Calculations on Al₂GaInO₆ in R3 with vdW-DF-cx yield an energy of mixing from InAlO3 and GaAlO3 in the R32 structure of 2.888 meV/atom.